- MnRbSe2 [I-4m2]: r²SCAN mass density 4.36 g/cm^3, formation energy with respect to competing phases 132 meV atom⁻¹, cohesive energy per atom 3.23 eV per atom, DOS(EF) 0.43 per eV per atom
- sodium lanthanum oxide (NaLaO2) [I41/amd]: r²SCAN mass density 4.90 g/cm^3, formation energy with respect to competing phases -68 meV atom⁻¹, cohesive energy per atom 5.56 eV per atom
- CCd2F2N2 [P2/m]: r²SCAN mass density 4.86 g/cm^3, cohesive energy per atom 4.05 eV per atom
- Ba2BrF3 [P-3m1]: r2SCAN+rVV10 mass density 5.30 g/cm^3, cohesive energy per atom 5.26 eV per atom
- CsVMoO6 [Imma]: r²SCAN mass density 4.87 g/cm^3, formation energy with respect to competing phases 60 meV atom⁻¹, cohesive energy per atom 5.42 eV per atom
- As2CaCu2Mg [P-3m1]: PBE mass density 5.10 g/cm^3, formation energy with respect to competing phases 30 meV atom⁻¹, cohesive energy per atom 3.31 eV per atom, DOS(EF) 0.05 per eV per atom
- Br3GaS3Se3 [C2/m]: r2SCAN+D4 mass density 3.28 g/cm^3, formation energy with respect to competing phases 25 meV atom⁻¹
- Cd3CsTe4Tl [Ima2]: r2SCAN+rVV10 mass density 6.07 g/cm^3, cohesive energy per atom 2.53 eV per atom